DFT results

Compound, Symmetry, Case, Theory, Substitutional energy [eV]
Cu2CaGeS4, "I-42m, #121", "Se_S center, 1 in 16", PET-OMat-S (machine-learned potential), 0.27
CuAg2, "P-3m1, #164", "Au_Ag center (site 2 of 3), 1 in 24", PBEsol, -0.18
NiRh2LaB, "P2/m, #10", "Co_Ni center, 1 in 6", r2SCAN, 0.52
ZnBeS2, "I-42d, #122", "Ga_Zn center, 1 in 8", MACE-MPA-0 (machine-learned potential), 0.71
In4Ga2PAs5, Pmm2, "Sb substituting for As (site 3 of 5), 1 in 10", r2SCAN, 0.60
LaZn5Ga2, Immm, "Sn substituting for Ga, 1 in 8", PET-OMAD-S (machine-learned potential), 0.43
Ca2Ta2O7, Fd-3m, "Bi substituting for Ta, 1 in 8", r2SCAN, 8.20
Ba2Mg4GaSn3, C222, "Al substituting for Mg (site 2 of 3), 1 in 12", PBEsol, 0.24